Calculated properties

Ca$_{2}$Pd$_{3}$PtSn$_{4}$ (P-4m2) was studied in r²SCAN, where its Ca-site V$_{zz}$ equals 0.42 ×10²¹ V/m², its EFG asymmetry parameter η at the Ca site equals 0.47, its size of the Ca NMR quadrupolar coupling C$_{Q}$ equals 0.412 MHz and its max. NQR freq. (Ca) equals 0.086 MHz.